Simulation summary

r2SCAN shifted to the HSE06 gap run on RbKCl2F2 (space group I4mm) finished: theoretical onset–gap separation (E_onset − E_gap) = 0.49 eV, threshold energy for direct absorption of 10 per micrometer = 5.02 eV, 589 nm absorption coefficient due to k-conserving transitions = 0.00 per μm, ideal solar cell efficiency for a 0.5 μm thick absorber with direct absorption only = 0.0 %
r2SCAN+U shifted to the HSE06 gap run on lead iron fluoride (Pb7Fe7F34) (space group P-1) finished: theoretical onset–gap separation (E_onset − E_gap) = 2.09 eV, threshold energy for direct absorption of 10 per micrometer = 5.36 eV, 589 nm absorption coefficient due to k-conserving transitions = 0.00 per μm, ideal solar cell efficiency for a 0.5 μm thick absorber with direct absorption only = 0.4 %
r2SCAN shifted to the HSE06 gap run on La4As2O4S5 (space group P1) finished: theoretical onset–gap separation (E_onset − E_gap) = 0.12 eV, threshold energy for direct absorption of 10 per micrometer = 3.46 eV, 589 nm absorption coefficient due to k-conserving transitions = 0.00 per μm, ideal solar cell efficiency for a 0.5 μm thick absorber with direct absorption only = 7.5 %
r2SCAN shifted to the HSE06 gap run on bismuth scandium iridium oxide (BiScIrO6) (space group P-31c) finished: theoretical onset–gap separation (E_onset − E_gap) = 0.13 eV, threshold energy for direct absorption of 10 per micrometer = 1.03 eV, 589 nm absorption coefficient due to k-conserving transitions = 28 per μm, ideal solar cell efficiency for a 0.5 μm thick absorber with direct absorption only = 17.1 %
r2SCAN+rVV10 shifted to the HSE06 gap run on lead selenide (PbSe) (space group P6_3mc) finished: theoretical onset–gap separation (E_onset − E_gap) = 0.30 eV, threshold energy for direct absorption of 10 per micrometer = 2.05 eV, 589 nm absorption coefficient due to k-conserving transitions = 14 per μm, ideal solar cell efficiency for a 0.5 μm thick absorber with direct absorption only = 9.4 %
r2SCAN shifted to the HSE06 gap run on copper chromium sulfide (CuCrS2) (space group R3m) finished: theoretical onset–gap separation (E_onset − E_gap) = 0.67 eV, threshold energy for direct absorption of 10 per micrometer = 2.38 eV, 589 nm absorption coefficient due to k-conserving transitions = 0.00 per μm, ideal solar cell efficiency for a 0.5 μm thick absorber with direct absorption only = 11.6 %
r2SCAN+U+rVV10 shifted to the HSE06 gap run on potassium thallium manganese chloride (K2TlMnCl8) (space group P-1) finished: theoretical onset–gap separation (E_onset − E_gap) = 0.19 eV, threshold energy for direct absorption of 10 per micrometer = 4.19 eV, 589 nm absorption coefficient due to k-conserving transitions = 0.17 per μm, ideal solar cell efficiency for a 0.5 μm thick absorber with direct absorption only = 13.9 %
r2SCAN shifted to the HSE06 gap run on beta-PtO2 (space group Pnnm) finished: theoretical onset–gap separation (E_onset − E_gap) = 0.14 eV, threshold energy for direct absorption of 10 per micrometer = 2.24 eV, 589 nm absorption coefficient due to k-conserving transitions = 0.00 per μm, ideal solar cell efficiency for a 0.5 μm thick absorber with direct absorption only = 17.4 %
r2SCAN+rVV10 shifted to the HSE06 gap run on NbOICl2 (space group C2) finished: theoretical onset–gap separation (E_onset − E_gap) = 0.07 eV, threshold energy for direct absorption of 10 per micrometer = 2.47 eV, 589 nm absorption coefficient due to k-conserving transitions = 1.1 per μm, ideal solar cell efficiency for a 0.5 μm thick absorber with direct absorption only = 19.3 %
r2SCAN+rVV10 shifted to the HSE06 gap run on barium zirconium sulfide (BaZrS3) (space group C2/m) finished: theoretical onset–gap separation (E_onset − E_gap) = 0.04 eV, threshold energy for direct absorption of 10 per micrometer = 1.83 eV, ideal solar cell efficiency for a 0.5 μm thick absorber with direct absorption only = 28.3 %
r2SCAN+U shifted to the HSE06 gap run on Li2Ni3SbO8 (space group R-3) finished: theoretical onset–gap separation (E_onset − E_gap) = 0.29 eV, threshold energy for direct absorption of 10 per micrometer = 2.68 eV, 589 nm absorption coefficient due to k-conserving transitions = 0.00 per μm, ideal solar cell efficiency for a 0.5 μm thick absorber with direct absorption only = 9.3 %
r2SCAN+rVV10 shifted to the HSE06 gap run on CsHgScSe3 (space group Cmcm) finished: theoretical onset–gap separation (E_onset − E_gap) = 0.11 eV, threshold energy for direct absorption of 10 per micrometer = 2.74 eV, 589 nm absorption coefficient due to k-conserving transitions = 0.00 per μm, ideal solar cell efficiency for a 0.5 μm thick absorber with direct absorption only = 14.1 %
r2SCAN+rVV10 shifted to the HSE06 gap run on C13H9BF2N2O (space group Cc) finished: theoretical onset–gap separation (E_onset − E_gap) = 0.00 eV, threshold energy for direct absorption of 10 per micrometer = 2.36 eV, 589 nm absorption coefficient due to k-conserving transitions = 0.00 per μm, ideal solar cell efficiency for a 0.5 μm thick absorber with direct absorption only = 15.5 %
r2SCAN shifted to the HSE06 gap run on BaPt4As6 (space group C2/c) finished: theoretical onset–gap separation (E_onset − E_gap) = 0.30 eV, threshold energy for direct absorption of 10 per micrometer = 1.48 eV, 589 nm absorption coefficient due to k-conserving transitions = 34 per μm, ideal solar cell efficiency for a 0.5 μm thick absorber with direct absorption only = 15.3 %
r2SCAN shifted to the HSE06 gap run on zirconium palladium aluminum antimonide (Zr2Pd2AlSb) (space group I-42d) finished: theoretical onset–gap separation (E_onset − E_gap) = 0.08 eV, threshold energy for direct absorption of 10 per micrometer = 1.47 eV, 589 nm absorption coefficient due to k-conserving transitions = 40 per μm, ideal solar cell efficiency for a 0.5 μm thick absorber with direct absorption only = 24.6 %
r2SCAN+rVV10 shifted to the HSE06 gap run on sodium chromium protactinium selenide (Na2CrPa2Se6) (space group P-1) finished: theoretical onset–gap separation (E_onset − E_gap) = 0.02 eV, threshold energy for direct absorption of 10 per micrometer = 3.43 eV, 589 nm absorption coefficient due to k-conserving transitions = 5.2 per μm, ideal solar cell efficiency for a 0.5 μm thick absorber with direct absorption only = 20.8 %
r2SCAN+rVV10 shifted to the HSE06 gap run on sodium terbium thulium selenide (Na2TbTmSe4) (space group P2/m) (remark: 4f levels left out) finished: theoretical onset–gap separation (E_onset − E_gap) = 0.95 eV, threshold energy for direct absorption of 10 per micrometer = 3.66 eV, 589 nm absorption coefficient due to k-conserving transitions = 0.00 per μm, ideal solar cell efficiency for a 0.5 μm thick absorber with direct absorption only = 1.3 %
r2SCAN+U shifted to the HSE06 gap run on strontium lutetium chromium oxide (Sr2LuCrO6) (space group C2/m) finished: theoretical onset–gap separation (E_onset − E_gap) = 0.23 eV, threshold energy for direct absorption of 10 per micrometer = 1.78 eV, 589 nm absorption coefficient due to k-conserving transitions = 7.7 per μm, ideal solar cell efficiency for a 0.5 μm thick absorber with direct absorption only = 23.4 %
r2SCAN+rVV10 shifted to the HSE06 gap run on rubidium zinc phosphide (RbZnP) (space group P-6m2) finished: theoretical onset–gap separation (E_onset − E_gap) = 0.13 eV, threshold energy for direct absorption of 10 per micrometer = 2.68 eV, 589 nm absorption coefficient due to k-conserving transitions = 2.5 per μm, ideal solar cell efficiency for a 0.5 μm thick absorber with direct absorption only = 25.9 %
r2SCAN+rVV10 shifted to the HSE06 gap run on KTl2SeF (space group P21/m) finished: theoretical onset–gap separation (E_onset − E_gap) = 0.60 eV, threshold energy for direct absorption of 10 per micrometer = 2.32 eV, 589 nm absorption coefficient due to k-conserving transitions = 0.00 per μm, ideal solar cell efficiency for a 0.5 μm thick absorber with direct absorption only = 12.3 %
r2SCAN shifted to the HSE06 gap run on BaCe2MnN4 (space group Cmcm) finished: theoretical onset–gap separation (E_onset − E_gap) = 0.25 eV, threshold energy for direct absorption of 10 per micrometer = 1.35 eV, 589 nm absorption coefficient due to k-conserving transitions = 22 per μm, ideal solar cell efficiency for a 0.5 μm thick absorber with direct absorption only = 23.7 %
r2SCAN shifted to the HSE06 gap run on lithium lutetium selenide (LiLuSe2) (space group R-3m) finished: theoretical onset–gap separation (E_onset − E_gap) = 1.36 eV, threshold energy for direct absorption of 10 per micrometer = 3.91 eV, 589 nm absorption coefficient due to k-conserving transitions = 0.00 per μm, ideal solar cell efficiency for a 0.5 μm thick absorber with direct absorption only = 0.1 %
r2SCAN shifted to the HSE06 gap run on Tl2Ba2PbCu2O8 (space group I4/mmm) finished: theoretical onset–gap separation (E_onset − E_gap) = 0.59 eV, threshold energy for direct absorption of 10 per micrometer = 2.09 eV, 589 nm absorption coefficient due to k-conserving transitions = 16 per μm, ideal solar cell efficiency for a 0.5 μm thick absorber with direct absorption only = 16.4 %
r2SCAN+U shifted to the HSE06 gap run on strontium cobalt plutonium oxide (SrCoPuO5) (space group C2/c) finished: theoretical onset–gap separation (E_onset − E_gap) = 0.40 eV, threshold energy for direct absorption of 10 per micrometer = 2.38 eV, 589 nm absorption coefficient due to k-conserving transitions = 0.00 per μm, ideal solar cell efficiency for a 0.5 μm thick absorber with direct absorption only = 13.2 %